DFT results

Formula & Symmetry & Case & Functional & EA [eV] \\
\hline
orthorhombic BaSe$_3$(001) slab & Cmcm & 14.6 Å thick film & vdW-DF3-opt1 & 4.02 \\
monoclinic MnMgRbCl$_6$(100) slab & C2 & 13.0 Å thick film & DFT-PBEsol & 5.91 \\
rhombohedral HfPbO$_3$(11$\bar{2}$0) slab & R$\bar{3}$ & 8.5 Å thick film & DFT-PBEsol & 2.80 \\
KHS & R3m & (11-20) surface, 9.8 Å film & mBEEF & 1.56 \\